compound; system; functional; remark; result
splitting of adsorbed SiN into nitrogen and silicon adatoms on the CoSi(100) face with a mixed cobalt and silicon termination; -; rev-vdW-DF2; "this method missed its lab check; the saddle has no imaginary mode on a rigid slab"; activation barrier from the adsorbed reactant 0.96 eV
IrAl (CsCl prototype), Σ5 (310)[001] symmetric tilt GB, Co on Ir site; one segregated atom for every 0.85 nm² of boundary; r²SCAN; not checked against measurements; segregation energy from a substitutional site in bulk IrAl (negative if bound) (most stable site) 0.34 eV